Calculated properties

crystal & space group & case & method & remark & axial hyperfine parameter b of ⁹¹Zr (defined by A∥ = a + 2b) [MHz] \\
\hline
monoclinic ZrO2 & P21/c & N on O's site next to interstitial H, charge +1, spin 1/2, on the O site with 3 Zr at a mean 2.09 Å, about C1 symmetry, nucleus: Zr with 6 O at 2.05 to 2.23 Å and 1 N at 2.37 Å, 2.37 Å from the atom with the most spin & PBEsol on HSE06 geometries & this charge is never the stable one; the isotropic part lacks core polarization & -3.82 \\
monoclinic HfZrO$_4$ & Pc, #7 & defect pair of an oxygen vacancy defect and a fluorine atom occupying an oxygen lattice site, polar orthorhombic phase, Hf and Zr in alternate (001) planes, charge 0, spin 1/2, on the O site with 2 Hf and 1 Zr at a mean 2.11 Å and the O site with 2 Hf and 2 Zr at a mean 2.19 Å, about C1 symmetry, nucleus: Zr with 7 O at 2.03 to 2.30 Å, 3.56 Å from the atom with the most spin & PBEsol on HSE06 geometries & hardly checked against measurements for such a metal; the orbital term is left out, and may be large; the isotropic part lacks core polarization & -0.56 \\